Calculated properties

At the r2SCAN with HSE06 band edges level, a Ni-on-Al substitution (NiAl) in YAG (Al₅Y₃O₁₂) (substitutional site 16a, coordination number 6 with O ligands, mean bond length at the site 1.92 Å) (remark: this method missed its lab check on levels) shows a zero-phonon line energy E_ZPL for capture of an electron by the defect with charge 0 of 3.67 eV, a Franck–Condon relaxation energy on electron trapping by the 0 charge state of 1.26 eV, an average vibrational quantum for electron capture by a centre of charge 0 of 76 meV, a Huang–Rhys factor (lower bound) for electron capture in the 0 charge state of 16.5, a classical electron capture barrier ΔE_b (initial charge 0) of 1.14 eV and an emission linewidth at room temperature for electron capture by the 0 charge state of 0.77 eV.
According to LDA, Zn/Nb co-doped rocksalt GaN with 33.3% Zn and 16.7% Nb on the cation sites (relaxed lattice parameters and positions (zero stress), one Ga₂₄Zn₁₆Nb₈N₄₈ SQS, no configurational averaging) (remark: not checked against measurements) has an a of 4.265 angstrom.
According to DD-RSH-CAM, interstitial Si in zinc-blende GaSb (F-43m) (remark: an unsure finite-size correction; a lower state may be missing; spin-orbit coupling matters here, and is left out; a charge may not be stable; this method missed its lab check) has a (−1/0) CTL above the VBM of 0.96 eV and a (−1/0) CTL below the CBM of 0.05 eV.
According to PBEsol, oxygen vacancy in TiN(111)/amorphous HfO₂/TiN(111) capacitor stack with 5.2 nm⁻² of additional oxygen (distance to the outermost electrode plane 1.6 Å, interface 2, neighbours: 3 Hf, 3 Ti, sheet density 8.6×10¹³ cm⁻²) (remark: one site in one model) has a Bader electron transfer from the defect to the electrode of 0.57.
At the harmonic transition-state theory on RPBE//rev-vdW-DF2 level, the bond scission of adsorbed CHCHCHCHC that gives CHCCHCHC* and H* on tungsten (110) shows a log10 k_fwd (s⁻¹) at 200 °C of 9.8, a log10 k_fwd (s⁻¹) at 300 °C of 10.3, a log10 k_fwd (s⁻¹) at 400 °C of 10.7 and a log10 of the reverse rate coefficient in s⁻¹ per surface site at 300 °C, for unit coverages of the reacting species of 2.4.
According to binary-encounter-Bethe (BEB) theory on Hartree-Fock orbitals with an ωB97M-V threshold, gaseous Nb(OEt)3 (name: triethoxoniobium) (remark: not checked against measurements; Hartree-Fock's electronic state may differ from DFT's) has a total electron ionization cross section at 8 eV of 1.02 Å², a total electron ionization cross section at 10 eV of 1.79 Å², a total electron ionization cross section at 12 eV of 2.43 Å², a total electron ionization cross section at 15 eV of 4.42 Å², a total electron ionization cross section at 20 eV of 9.38 Å² and a total electron ionization cross section at 30 eV of 17.2 Å².
At the transition-state theory on HSE06-D3(BJ) on r2SCAN+rVV10 geometries level, an isolated H₂ molecule on unsupported graphene with a V_6 pore (one hexagon removed) lined by 6 N atoms in place of C (remark: not checked against measurements; the molecule can also react with the sheet; rough, by a factor of ten or more; no tunnelling) shows a per-pore rate of crossing the membrane barrier as log₁₀(r/s⁻¹), from the free gas at 25 °C and 1 bar of 5.3 and a per-pore rate of crossing the membrane barrier as log₁₀(r/s⁻¹), from the free gas at 400 °C and 1 bar of 6.8.
At the PBE0-D3(BJ)/SMD//B3LYP-D4 level, the wet-etch step in which NH₃ in water breaks the In-O bond of the In₂O₃ cluster model In(OH)₂(H₂O)-OIn(OH)₂(H₂O) (microsolvated by 3 extra waters, 1 mol/L etchant, metal binds the entering ligand first) (remark: this method missed its lab check; includes the metal's uptake of water; the metal may hold too few waters; forms with a further bridge, which can be much lower, were left out) shows a free energy of the pre-reaction complex with respect to the isolated reactants at 25 °C of -33.5 kJ mol⁻¹, a Gibbs energy of activation Δ‡G for TS1 measured from the isolated reactants (formation of the In-N bond, 25 °C) of -5.4 kJ mol⁻¹, a ΔG(INT) relative to isolated reactants (bond unbroken, new metal-bound group other than H₂O, T = 25 °C) of -53.3 kJ mol⁻¹, a ΔG‡(TS2) with respect to the separated reactants for In–O bond scission at 25 °C of -16.7 kJ mol⁻¹ and a G_rel of the product complex (25 °C, reference: infinitely separated reactants) of -29.3 kJ mol⁻¹.
At the optB88-vdW//rev-vdW-DF2 level, WO₂Cl₂ (Pmc2₁) (remark: not checked against measurements; has imaginary modes) shows a ΔH_f (from solid W and O₂ gas and Cl₂ gas) of -1.8 eV atom⁻¹.
At the RPBE//rev-vdW-DF2 level, the dissociation of adsorbed Co(PF₃) into adsorbed Co and adsorbed PF₃ on the Si-terminated CoSi₂(111) surface (remark: the barrier may be too low, as DFT didn't follow the whole path) shows a transition-state energy relative to the adsorbed reactant of 1.74 eV.
According to HSE06-D3(BJ)//r2SCAN+rVV10, tetrakis(tert-butoxo)hafnium adsorbed on a full inhibitor layer of acetic acid (bound by AcOH + OH* → C2H3O2* + H2O; 3.4 per nm²), less one molecule per cell, on amorphous SiO₂ with 4.1 OH per 100 Å² of surface (A = 1.45 nm² per cell) (remark: not checked against measurements; one patch of a glass that a learned potential made; the slab has a lower form) has a non-dissociative adsorption energy (negative if bound) of -1.09 eV.
At the rev-vdW-DF2 level, the reaction acac* + NH3* → Hacac* + NH2* on Ir(111) (Hacac: acetylacetone (enol), acac: acetylacetonate) shows a N-H separation at the saddle point for the dissociating bond of 2.09 angstrom, an oxygen-hydrogen distance in the activated complex (bond being formed) of 1.01 angstrom, a magnitude of the TS imaginary frequency with the slab atoms held fixed of 152 1/cm, a Bader charge on the adsorbate in the transition state (net) of -0.67 e and a zero-point vibrational energy correction to the forward reaction barrier of -0.08 eV.
According to r2SCAN ΔSCF on r2SCAN+rVV10 geometries, a Si atom (in SiH3; bonded to 3 H, and to O of the surface; one of 2 alike) of reacted Si2H6 (split into H3OSi (with O from the slab, with no bond to the surface) and SiH3 (on O)) on bare a-InGaZnO₄ (surface concentration Γ = 0.86 nm⁻²) (remark: not checked against measurements; one small patch, and a learned potential made the glass; other products may be lower) has a Si 2p3/2 binding energy minus that of Si bonded to 3 H and Si in gaseous Si₂H₆ of 0.45 eV, an initial-state Si 2p3/2 CLS vs. Si with 3 H and one Si as nearest neighbors in Si₂H₆ vapor of 1.01 eV and a final-state contribution to the Si 2p3/2 core-level shift relative to Si bonded to 3 H and Si in gas-phase Si₂H₆ of -0.56 eV.
According to HSE06, Ga₂Ca (P6₃/mmc) (after r2SCAN structural relaxation) has a ⟨v_F⟩ of 6.77 ×10⁵ m/s.
At the HSE06-D3//r2SCAN+rVV10 level, acetylacetone (enol) adsorbed on Si(100)-(2×1), with one F on each dimer atom (coverage 0.85 × 10¹⁴ cm⁻², molecular state) (remark: not checked against measurements) shows an adsorption energy (negative if bound) of -0.67 eV.
At the PBEsol + Landauer transport level, the bcc W(110)/7-atomic-layer hcp Ti(0001)/bcc W(110) sandwich (stack given from the bottom up, 15/14/15 in-plane cell matching, maximum strain 1.3%, parallel close-packed rows) (remark: the same calculation in r2SCAN missed its lab check on sharp joins of pure metals; an idealized interface) shows a specific resistance of 4.36 fΩ m², a mean electron reflection probability of 79.5 % and a Landauer conductance per unit area of 0.1825 ×10¹⁵ S/m².
According to HSE06, an Ag-on-Si substitution (AgSi) in zincblende SiGe (ordered phase of the alloy, minimum-energy defect configuration at each q) (remark: the spin is unsure; a charge isn't stable at this strain; not checked against measurements) has a thermodynamic transition level +1/0 above the valence band edge for -2% biaxial strain on (001), in the most stable defect orientation of -0.053 eV and a thermodynamic transition level +1/0 above the valence band edge for +2% biaxial strain on (001), in the most stable defect orientation of -0.003 eV.
At the HSE06 level, W_In with added H near the a-Al₂O₃/a-In₃GaZn₂O₈ interface (in the amorphous In₃GaZn₂O₈, 2.5 Å away from interface 1) (remark: one site in one model) shows a net magnetic moment (spin only) in charge state +3 of 1 Bohr magnetons and a largest Hirshfeld-projected spin on any one atom, an W atom, charge state +3 of 0.72 Bohr magnetons.
At the PBEsol level, pseudomorphic palladium on rhodium (110) (remark: the same calculation in r2SCAN+rVV10 missed its lab check on wetting) shows an energy cost per film atom of growing monolayer 1 from strain-free bulk metal (negative when wetting is favoured) of -0.38 eV, a ΔE per atom for adding monolayer 2 from unstrained bulk metal of -0.08 eV, a ΔE per atom for adding monolayer 3 from unstrained bulk metal of 0.06 eV, a formation energy of the first monolayer per unit area, from the bulk metal and the bare substrate of -0.61 J m⁻², a per-atom atomization energy of the first adsorbed monolayer, to free atoms and the bare substrate of 4.83 eV and an E_buried − E_overlayer per film atom, for the first monolayer under the top substrate layer of 0.61 eV.
According to B3LYP-D4/C-PCM with no outer waters, aqueous-phase C₆H₉N₃O₂ (singlet, protonated at amine N and ring N; ligand, in any protonation state: L-histidinate) has a highest harmonic vibrational frequency of 3602 1/cm.
According to PBEsol, an isolated Cu adatom on Ta(110) under 3% biaxial tensile strain (remark: not checked against measurements) has a hopping barrier along the easiest diffusion direction of 0.358 eV.
At the DD-r2SCAN level, an Au interstitial (Auᵢ) in monoclinic HfO₂ (P2₁/c) (N↑ − N↓ equivalent to 0 μB at q = +1 and 1 μB at q = 0) (remark: one charge is never the lowest (negative U); such values missed their lab check) shows an emission linewidth at 0 K for electron capture by the +1 charge state of 0.54 eV.
According to r2SCAN+rVV10, an orthorhombic (Pca2_1) Hf₀.₅Zr₀.₅O₂(001) ferroelectric capacitor with Ir(111) electrodes at zero bias (8 cation planes thick, ordered alloy, fcc Ir strained to fit the film, abrupt single-domain model, polarization counted from cubic fluorite, at the interface that the polarization points toward) (remark: not checked against measurements; the electrode is strained by up to 6.7%; the film reconstructed here) has an interfacial O–Ir contact density (O in the film, Ir in the electrode) of 5.0 per nm², a minimum distance between O in the film and Ir in the electrode of 2.12 angstrom, an average O(film)–Ir(electrode) contact distance of 2.14 angstrom, an interfacial Zr–Ir contact density (Zr in the film, Ir in the electrode) of 15.1 per nm², a minimum distance between Zr in the film and Ir in the electrode of 2.72 angstrom and an average Zr(film)–Ir(electrode) contact distance of 3.27 angstrom.
According to LDA, few-layer WS₂ (5 layers, stacked AbA BaB AbA BaB AbA) (bottom-up stacking notation, uppercase anions) (remark: not checked against measurements) has a VB edge position relative to E_vac on the upper side of -5.301 eV and an energy of the conduction band bottom with the top-side vacuum level set to zero of -4.365 eV.
According to HSE06, a Fe interstitial (Feᵢ) in 4H-SiC (4H polytype, charge -1, spin 1/2, about C1 symmetry, nucleus: Si with 4 C at 1.88 to 2.00 Å and 1 Fe at 2.22 Å, 2.22 Å from the atom with the most spin) (remark: the isotropic part lacks core polarization) has a ²⁹Si principal hyperfine coupling constant (smallest in magnitude) of -1.01 MHz, a ²⁹Si A-tensor principal component of second-largest magnitude of 11.0 MHz and a largest-magnitude principal component of A(²⁹Si) of 11.4 MHz.
According to PBEsol on HSE06 geometries, a N-on-O substitution adjacent to an O vacancy (NO–VO) in zircon-type HfSiO₄ (charge 0, spin 1/2, about Cs symmetry, nucleus: Si with 4 O at 1.63 to 1.65 Å, 5.5 Å from the atom with the most spin) (remark: this charge is never the stable one; the isotropic part lacks core polarization) has a ²⁹Si isotropic hyperfine coupling constant of -14.5 MHz and an axial component b of the ²⁹Si hyperfine tensor (A∥ = a + 2b) of -0.49 MHz.
At the harmonic transition-state theory on r2SCAN+rVV10//rev-vdW-DF2 level, the bond scission of adsorbed CH₃NC(CH₃)NC that gives CH₂NC(CH₃)NC* and H* on ruthenium (101̄5) (remark: the same calculation in rev-vdW-DF2 missed its lab check on barriers) shows a log10 k_fwd (s⁻¹) at 200 °C of 10.0, a log10 k_fwd (s⁻¹) at 300 °C of 10.4, a log10 k_fwd (s⁻¹) at 400 °C of 10.7 and a log10 of the reverse rate coefficient in s⁻¹ per surface site at 300 °C, for unit coverages of the reacting species of 5.2.
At the scalar-relativistic Hartree-Fock level, an isolated pair of neutral K and W atoms (lowest electronic state found, relative to the separate atoms) (remark: not checked against measurements; lacks spin-orbit coupling, which matters here) shows an interaction energy at a separation of 2.8 Å of 0.540 eV.
According to B3LYP-D4/C-PCM, the first transition state in the aqueous cleavage of the Si-Si bond of SiH-Si under the dimer of a nine-atom cage cut from Si(100) and capped with H (a cluster model of silicon) by F⁻ (3 further explicit waters, etchant at 1 mol/L, direct path with no adduct; at this point: Si-F forms and Si-Si breaks) has a Si-Si bond distance (bond to the leaving group) of 3.310 angstrom, an absolute value of the imaginary frequency of 105 1/cm, an internuclear distance of the nascent Si–F bond of 1.668 angstrom and an angle between the incoming and leaving groups at the reaction center of 75 deg.
According to TASK on r2SCAN geometries, GaN:Mg (P6₃mc) with [Mg] = 6.1×10²⁰ cm⁻³ (1.39% of Ga sites) (periodic neutral impurities, r2SCAN lattice of the undoped host, spin-orbit coupling neglected) (remark: not checked against measurements) has a free-hole density normalized to the dopant density (p/N_dop) of 1.
At the HSE06 level, a near-interface oxygen vacancy at SiO₂/4H-SiC(112̄0) (within a-SiO₂, 0.6 Å beyond interface 1, first shell of 2 Si) (remark: one site in one model; this method missed its lab check) shows a Franck–Condon level for +1 → 0 above the valence band top of 4H-SiC of 0.99 eV, a Franck-Condon shift in the final state of the +1 → 0 charge transition of 0.86 eV, a Franck–Condon level for 0 → +1 above the valence band top of 4H-SiC of -0.14 eV, a Franck-Condon shift in the final state of the 0 → +1 charge transition of 0.27 eV and a ΔQ = (Σ m_i ΔR_i²)^½ between charge states +1 and 0 of 1.6 amu^½ Å.
At the PBEsol level, substitutional Sb on Si sites at the MoSi₂(110)/TiN(111) interface (tetragonal MoSi₂, Ti-terminated TiN) (one solute atom per 0.71 nm², with TiN strained 0.9% and 0.6% to fit a 4:9 surface-cell match at 0.1° rotation) (remark: not checked against measurements; an idealized interface, with no sites tried inside the TiN) shows an E_seg,min (from a substitutional site in bulk MoSi₂, negative if bound) of -0.59 eV.